Relaxed structures from a DFT study of SiH2CH3 adsorbed on Si-terminated tetragonal WSi2(112) precovered with 4.0 N(CH3)2 per nm²

They can include metastable forms and reference structures, such as a clean host or a free molecule. Learned potentials proposed many of the starting structures, and made any amorphous part.

A slab (C11H35N5Si61W24), relaxed in rev-vdW-DF2 with the first 48 atoms held:
136
Lattice="12.8777 0 0 -3.2607 9.6582 0 0 0 27.5" pbc="T T F"
Si 3.079 3.092 6
Si 9.518 3.092 6
Si -0.154 6.311 6
Si 6.285 6.311 6
Si 3.051 9.531 6
Si 9.49 9.531 6
Si 5.51 2.3 6.67
Si 11.949 2.3 6.67
Si 2.276 5.519 6.67
Si 8.715 5.519 6.67
Si -0.957 8.739 6.67
Si 5.482 8.739 6.67
W 1.479 1.485 7.322
W 7.918 1.485 7.322
W 4.685 4.705 7.322
W 11.124 4.705 7.322
W 1.451 7.924 7.322
W 7.89 7.924 7.322
Si 3.887 0.671 7.973
Si 10.326 0.671 7.973
Si 0.654 3.89 7.973
Si 7.093 3.89 7.973
Si 3.86 7.109 7.973
Si 10.299 7.109 7.973
Si 3.085 3.098 8.643
Si 9.524 3.098 8.643
Si -0.148 6.317 8.643
Si 6.29 6.317 8.643
Si 3.057 9.537 8.643
Si 9.496 9.537 8.643
W 5.493 2.283 9.294
W 11.932 2.283 9.294
W 2.26 5.503 9.294
W 8.699 5.503 9.294
W -0.973 8.722 9.294
W 5.465 8.722 9.294
Si 1.462 1.468 9.946
Si 7.901 1.468 9.946
Si 4.668 4.688 9.946
Si 11.107 4.688 9.946
Si 1.435 7.907 9.946
Si 7.874 7.907 9.946
Si 3.893 0.676 10.616
Si 10.332 0.676 10.616
Si 0.66 3.896 10.616
Si 7.099 3.896 10.616
Si 3.866 7.115 10.616
Si 10.304 7.115 10.616
W 9.519 3.099 11.246
W 9.49 9.538 11.243
W 3.086 3.098 11.274
W -0.151 6.316 11.262
W 6.291 6.316 11.255
W 3.058 9.538 11.257
Si 5.502 2.307 11.901
Si 11.95 2.303 11.883
Si 2.282 5.513 11.896
Si 8.722 5.522 11.881
Si -0.953 8.737 11.884
Si 5.485 8.737 11.882
Si 1.445 1.468 12.791
Si 7.882 1.468 12.761
Si 4.656 4.687 12.805
Si 11.086 4.681 12.781
Si 1.422 7.909 12.773
Si 7.854 7.895 12.788
W 3.908 0.682 13.147
W 10.339 0.701 13.148
W 0.66 3.906 13.146
W 7.121 3.919 13.146
W 3.885 7.14 13.147
W 10.321 7.142 13.152
Si 9.448 3.065 13.846
Si 9.407 9.524 13.826
Si 3.026 3.057 13.891
Si -0.219 6.288 13.866
Si 6.233 6.268 13.862
Si 3.008 9.494 13.866
Si 5.675 2.233 14.521
Si 11.856 2.523 14.522
Si 8.748 5.636 14.508
Si 2.148 5.753 14.515
Si 5.534 8.829 14.499
Si -1.081 8.996 14.51
N 8.791 5.533 16.244
N 5.646 8.607 16.222
N -1.242 9.173 16.239
N 11.801 2.586 16.26
H 0.746 3.622 16.339
N 2.149 5.727 16.27
H 7.643 9.255 16.268
H 3.878 0.459 16.355
H 3.917 4.585 16.37
H 6.885 4.676 16.426
H -2.132 6.31 16.361
H 3.763 7.684 16.426
H 9.705 8.358 16.42
H 9.936 1.632 16.502
H 0.522 7.057 16.478
Si 6.237 1.684 16.774
H 7.723 1.847 16.842
C 6.961 8.613 16.84
H 7.394 7.594 16.862
C 4.725 7.758 16.949
H 5.973 0.225 17.003
C 2.989 0.297 16.977
C -0.004 3.196 17.019
C 3.085 4.909 17.014
C 7.764 4.905 17.048
C 10.011 5.788 16.991
C -2.481 9.004 16.974
H 0.285 0.322 17.143
C 10.722 2.11 17.101
C 1.255 6.515 17.096
H 5.139 6.735 17.051
H 2.576 1.287 17.26
H 10.468 4.844 17.337
H 2.606 3.998 17.429
H 8.122 3.962 17.5
H 0.488 2.458 17.686
H 10.265 2.943 17.668
H -0.391 4.008 17.664
H 1.814 7.267 17.689
H 11.093 1.382 17.845
H 0.695 5.88 17.81
H 3.513 5.47 17.865
H 7.445 5.574 17.872
H 9.8 6.402 17.884
H 6.901 8.988 17.878
H 0.039 9.437 17.906
H 4.552 8.16 17.965
H -2.291 8.545 17.961
H 5.58 3.706 18.145
C 5.451 2.618 18.223
H 4.374 2.409 18.287
H 5.918 2.285 19.163

A slab (C11H35N5Si61W24), relaxed in rev-vdW-DF2 with the first 48 atoms held:
136
Lattice="12.8777 0 0 -3.2607 9.6582 0 0 0 27.5" pbc="T T F"
Si 3.079 3.092 6
Si 9.518 3.092 6
Si -0.154 6.311 6
Si 6.285 6.311 6
Si 3.051 9.531 6
Si 9.49 9.531 6
Si 5.51 2.3 6.67
Si 11.949 2.3 6.67
Si 2.276 5.519 6.67
Si 8.715 5.519 6.67
Si -0.957 8.739 6.67
Si 5.482 8.739 6.67
W 1.479 1.485 7.322
W 7.918 1.485 7.322
W 4.685 4.705 7.322
W 11.124 4.705 7.322
W 1.451 7.924 7.322
W 7.89 7.924 7.322
Si 3.887 0.671 7.973
Si 10.326 0.671 7.973
Si 0.654 3.89 7.973
Si 7.093 3.89 7.973
Si 3.86 7.109 7.973
Si 10.299 7.109 7.973
Si 3.085 3.098 8.643
Si 9.524 3.098 8.643
Si -0.148 6.317 8.643
Si 6.29 6.317 8.643
Si 3.057 9.537 8.643
Si 9.496 9.537 8.643
W 5.493 2.283 9.294
W 11.932 2.283 9.294
W 2.26 5.503 9.294
W 8.699 5.503 9.294
W -0.973 8.722 9.294
W 5.465 8.722 9.294
Si 1.462 1.468 9.946
Si 7.901 1.468 9.946
Si 4.668 4.688 9.946
Si 11.107 4.688 9.946
Si 1.435 7.907 9.946
Si 7.874 7.907 9.946
Si 3.893 0.676 10.616
Si 10.332 0.676 10.616
Si 0.66 3.896 10.616
Si 7.099 3.896 10.616
Si 3.866 7.115 10.616
Si 10.304 7.115 10.616
W 9.519 3.099 11.246
W 9.49 9.538 11.243
W 3.086 3.098 11.274
W -0.151 6.316 11.262
W 6.29 6.316 11.255
W 3.058 9.538 11.258
Si 5.502 2.308 11.901
Si 11.95 2.303 11.883
Si 2.282 5.513 11.896
Si 8.722 5.522 11.881
Si -0.954 8.737 11.884
Si 5.485 8.737 11.882
Si 1.445 1.468 12.791
Si 7.881 1.469 12.761
Si 4.656 4.687 12.806
Si 11.086 4.681 12.78
Si 1.422 7.91 12.772
Si 7.853 7.896 12.788
W 3.908 0.682 13.147
W 10.339 0.701 13.148
W 0.66 3.906 13.146
W 7.12 3.919 13.146
W 3.885 7.14 13.147
W 10.32 7.142 13.153
Si 9.448 3.065 13.846
Si 9.407 9.524 13.825
Si 3.025 3.057 13.892
Si -0.22 6.289 13.865
Si 6.232 6.268 13.862
Si 3.007 9.495 13.866
Si 5.673 2.235 14.521
Si 11.855 2.524 14.521
Si 8.746 5.638 14.508
Si 2.144 5.759 14.515
Si 5.53 8.832 14.499
Si -1.082 8.996 14.51
N 8.787 5.535 16.245
N 5.64 8.612 16.222
N -1.246 9.171 16.239
N 11.8 2.589 16.26
H 0.742 3.63 16.338
N 2.145 5.732 16.268
H 7.638 9.256 16.267
H 3.875 0.455 16.359
H 3.926 4.61 16.367
H 6.88 4.681 16.427
H 10.744 6.308 16.363
H 3.757 7.691 16.427
H 9.7 8.357 16.416
H 9.934 1.635 16.503
H 0.508 7.049 16.481
Si 6.233 1.689 16.776
H 7.719 1.851 16.846
C 6.956 8.616 16.84
H 7.387 7.597 16.862
H 5.968 0.23 17.005
C 2.984 0.295 16.979
C -0.004 3.199 17.019
C 3.086 4.917 17.01
C 7.759 4.909 17.049
C 10.007 5.788 16.992
C 4.718 7.767 16.951
C -2.487 9.005 16.97
H 0.278 0.324 17.134
C 10.722 2.112 17.101
C 1.248 6.514 17.097
H 5.131 6.744 17.059
H 2.572 1.286 17.258
H 10.462 4.844 17.34
H 2.614 3.996 17.411
H 8.116 3.967 17.503
H 0.492 2.46 17.681
H 10.266 2.944 17.671
H -0.392 4.007 17.668
H 1.803 7.274 17.685
H 11.093 1.382 17.844
H 0.697 5.877 17.816
H 3.501 5.473 17.87
H 7.44 5.58 17.872
H 9.797 6.404 17.885
H 6.896 8.991 17.877
H 0.031 9.437 17.909
H 4.543 8.173 17.965
H -2.3 8.55 17.96
H 5.571 3.711 18.144
C 5.445 2.623 18.223
H 4.369 2.411 18.288
H 5.913 2.293 19.164

A slab (C11H35N5Si61W24), relaxed in rev-vdW-DF2 with the first 48 atoms held:
136
Lattice="12.8777 0 0 -3.2607 9.6582 0 0 0 27.5" pbc="T T F"
Si 3.079 3.092 6
Si 9.518 3.092 6
Si -0.154 6.311 6
Si 6.285 6.311 6
Si 3.051 9.531 6
Si 9.49 9.531 6
Si 5.51 2.3 6.67
Si 11.949 2.3 6.67
Si 2.276 5.519 6.67
Si 8.715 5.519 6.67
Si -0.957 8.739 6.67
Si 5.482 8.739 6.67
W 1.479 1.485 7.322
W 7.918 1.485 7.322
W 4.685 4.705 7.322
W 11.124 4.705 7.322
W 1.451 7.924 7.322
W 7.89 7.924 7.322
Si 3.887 0.671 7.973
Si 10.326 0.671 7.973
Si 0.654 3.89 7.973
Si 7.093 3.89 7.973
Si 3.86 7.109 7.973
Si 10.299 7.109 7.973
Si 3.085 3.098 8.643
Si 9.524 3.098 8.643
Si -0.148 6.317 8.643
Si 6.29 6.317 8.643
Si 3.057 9.537 8.643
Si 9.496 9.537 8.643
W 5.493 2.283 9.294
W 11.932 2.283 9.294
W 2.26 5.503 9.294
W 8.699 5.503 9.294
W -0.973 8.722 9.294
W 5.465 8.722 9.294
Si 1.462 1.468 9.946
Si 7.901 1.468 9.946
Si 4.668 4.688 9.946
Si 11.107 4.688 9.946
Si 1.435 7.907 9.946
Si 7.874 7.907 9.946
Si 3.893 0.676 10.616
Si 10.332 0.676 10.616
Si 0.66 3.896 10.616
Si 7.099 3.896 10.616
Si 3.866 7.115 10.616
Si 10.304 7.115 10.616
W 3.055 9.536 11.25
W 3.082 3.095 11.256
W 9.523 3.098 11.262
W -0.147 6.315 11.252
W 6.29 6.322 11.272
W 9.496 9.536 11.256
Si 5.514 2.301 11.886
Si 11.95 2.299 11.883
Si 2.274 5.518 11.875
Si 8.702 5.528 11.894
Si -0.966 8.75 11.896
Si 5.487 8.743 11.896
Si 1.444 7.897 12.743
Si 1.458 1.444 12.798
Si 7.894 1.451 12.789
Si 4.656 4.677 12.796
Si 11.1 4.673 12.757
Si 7.87 7.902 12.8
W 0.67 3.907 13.15
W 3.867 7.132 13.132
W 10.323 7.122 13.131
W 3.924 0.697 13.159
W 10.359 0.702 13.15
W 7.101 3.901 13.154
Si -0.173 6.238 13.843
Si 3.044 3.039 13.852
Si 9.48 3.034 13.871
Si 6.243 6.266 13.893
Si 9.476 9.446 13.872
Si 3.025 9.477 13.855
Si 5.585 2.348 14.531
Si 12.08 2.294 14.512
Si 8.985 5.399 14.506
Si 2.434 5.46 14.483
Si -0.629 8.579 14.506
Si 5.465 8.826 14.505
N 2.403 5.504 16.236
H 8.135 7.465 16.153
H 2.228 7.607 16.249
H 1.872 0.861 16.342
N 5.55 2.337 16.267
N 12.052 2.258 16.251
N 8.955 5.526 16.25
N -0.725 8.517 16.257
H 10.933 0.495 16.384
H 6.933 3.911 16.38
H 0.361 3.984 16.435
H 4.263 0.683 16.459
H -0.18 6.491 16.538
H 2.725 3.45 16.567
H 8.487 1.277 16.736
H 9.81 3.649 16.653
Si 4.964 9.461 16.738
C 8.29 6.651 16.879
C 2.597 6.789 16.883
H -1.882 6.859 16.938
C -1.471 9.579 16.91
C 11.361 1.266 17.042
C 6.365 3.246 17.047
C -0.849 7.252 16.968
H -2.546 9.321 16.98
H 3.501 9.31 16.98
C 4.737 1.454 17.08
C -0.107 3.216 17.067
C 2.87 4.417 17.069
H 3.668 6.971 17.099
C 9.444 4.537 17.188
H 3.947 4.527 17.298
H 7.301 6.356 17.285
H 10.542 1.715 17.633
H 3.952 2.014 17.622
H 0.676 2.711 17.663
H 7.076 2.683 17.679
H 5.745 3.869 17.721
H 8.892 7.052 17.718
H 12.053 0.778 17.755
H 5.361 0.945 17.837
H -0.787 3.718 17.78
H 10.281 4.945 17.788
H 2.049 6.823 17.844
H 2.169 0.093 17.935
H 8.659 4.221 17.899
H 2.322 4.397 18.03
H -0.555 7.393 18.026
C 5.828 8.694 18.239
H 6.922 8.756 18.189
H 5.552 7.635 18.352
H 5.496 9.226 19.146

A slab (C10H30N5Si60W24), relaxed in rev-vdW-DF2 with the first 48 atoms held:
129
Lattice="12.8777 0 0 -3.2607 9.6582 0 0 0 27.5" pbc="T T F"
Si 3.079 3.092 6
Si 9.518 3.092 6
Si -0.154 6.311 6
Si 6.285 6.311 6
Si 3.051 9.531 6
Si 9.49 9.531 6
Si 5.51 2.3 6.67
Si 11.949 2.3 6.67
Si 2.276 5.519 6.67
Si 8.715 5.519 6.67
Si -0.957 8.739 6.67
Si 5.482 8.739 6.67
W 1.479 1.485 7.322
W 7.918 1.485 7.322
W 4.685 4.705 7.322
W 11.124 4.705 7.322
W 1.451 7.924 7.322
W 7.89 7.924 7.322
Si 3.887 0.671 7.973
Si 10.326 0.671 7.973
Si 0.654 3.89 7.973
Si 7.093 3.89 7.973
Si 3.86 7.109 7.973
Si 10.299 7.109 7.973
Si 3.085 3.098 8.643
Si 9.524 3.098 8.643
Si -0.148 6.317 8.643
Si 6.29 6.317 8.643
Si 3.057 9.537 8.643
Si 9.496 9.537 8.643
W 5.493 2.283 9.294
W 11.932 2.283 9.294
W 2.26 5.503 9.294
W 8.699 5.503 9.294
W -0.973 8.722 9.294
W 5.465 8.722 9.294
Si 1.462 1.468 9.946
Si 7.901 1.468 9.946
Si 4.668 4.688 9.946
Si 11.107 4.688 9.946
Si 1.435 7.907 9.946
Si 7.874 7.907 9.946
Si 3.893 0.676 10.616
Si 10.332 0.676 10.616
Si 0.66 3.896 10.616
Si 7.099 3.896 10.616
Si 3.866 7.115 10.616
Si 10.304 7.115 10.616
W 3.083 3.096 11.262
W 9.513 3.098 11.253
W -0.151 6.32 11.268
W 6.293 6.308 11.267
W 3.055 9.542 11.257
W 9.493 9.535 11.251
Si 5.508 2.305 11.868
Si 11.952 2.305 11.878
Si 2.279 5.513 11.89
Si 8.72 5.518 11.884
Si -0.959 8.737 11.881
Si 5.491 8.731 11.888
Si 7.902 1.478 12.737
Si 1.443 1.461 12.79
Si 4.647 4.701 12.779
Si 11.078 4.675 12.804
Si 1.421 7.912 12.768
Si 7.856 7.905 12.796
W 10.352 0.7 13.143
W 0.659 3.906 13.146
W 3.875 7.132 13.135
W 3.913 0.695 13.165
W 7.12 3.915 13.174
W 10.32 7.137 13.162
Si 3.013 9.504 13.843
Si 2.988 3.106 13.878
Si 9.473 3.064 13.863
Si -0.224 6.282 13.872
Si 6.223 6.317 13.883
Si 9.417 9.513 13.85
Si 5.438 2.438 14.322
Si 11.932 2.434 14.511
Si 8.694 5.675 14.517
Si 2.13 5.818 14.512
Si -1.041 8.948 14.513
Si 5.372 9.011 14.506
N 11.942 2.366 16.246
H 4.212 5.039 16.168
N 8.746 5.455 16.25
H 4.091 0.307 16.336
N 2.248 5.795 16.257
H 10.78 6.001 16.335
H 7.343 8.247 16.333
N 5.351 8.94 16.257
N -1.066 9.058 16.252
H 10.185 1.208 16.419
H 0.794 3.553 16.38
H 6.776 4.734 16.465
H 9.903 8.195 16.5
H 6.674 0.044 16.586
H 0.362 6.656 16.631
C 3.401 5.189 16.899
C 10.046 5.415 16.907
C 6.408 8.184 16.911
C 3.232 0.103 16.99
C 10.972 1.647 17.048
C 0.114 2.984 17.031
H 8.033 3.596 17.014
H 10.425 4.378 16.975
C 7.753 4.67 16.964
H 6.148 7.109 17.01
C 4.116 8.976 17.023
H 3.609 7.992 17.063
C -2.2 8.71 17.087
C 1.24 6.279 17.179
H 3.15 4.202 17.342
H 2.862 1.071 17.386
H -2.649 9.616 17.537
H 11.455 0.831 17.619
H 0.706 2.224 17.58
H 3.79 5.832 17.71
H 10.492 2.323 17.784
H -0.317 3.671 17.785
H 1.635 7.113 17.792
H 0.315 9.155 17.849
H 0.904 5.489 17.876
H 9.977 5.828 17.93
H -1.892 8.046 17.916
H 6.598 8.583 17.925
H 7.647 5.045 17.999
H 4.33 9.301 18.057
